1. Ru2Si3 [Pbcn]: MS2 formation enthalpy -0.50 eV/atom